DFT results

## Al2Pd6Pt3Ni5 (C2)
GAM results
remark: doubtful
density of electronic states g(E) within roughly 0.4 eV on either side of the Fermi level: 1.098 states/eV per atom

## BeHgZnTe3 (Imm2), (010) surface, 6.4 Å film
sX-LDA results
conduction band minimum below the vacuum level: 3.95 eV

## Mo3TaC2N2(11-20) surface (P-6m2), 4.3 Å slab
GGA-PBEsol results
surface energy per unit area: 3.28 J m-2

## BiCaO2I (I4mm), yttrium substitutional on calcium, 1 out of 5
MS2 results
remark: doubtful: it includes the strain energy of another functional's geometry
substitution energy: -0.39 eV

## HfCo6Ga5 (Cmmm), (010) surface, 18.3 Å film
GGA-PBEsol results
density of electronic states g(E) within roughly 0.2 eV on either side of the Fermi level: 0.649 states/eV per atom
largest local spin magnetic moment μ_spin: 0.000 μB

## ZnAuY2(110) surface (Fm-3m), 7.5 Å slab
GGA-PBEsol results
surface energy per unit area: 1.13 J m-2

## PdYAs(100) surface (Pnma), 13.9 Å slab
rev-vdW-DF2 results
remark: doubtful: it includes the strain energy of another functional's geometry
surface energy per unit area: 1.60 J m-2

## LaNb2O6 (C2/m), (010) surface, 8.1 Å film
r²SCAN results
IP: 3.95 eV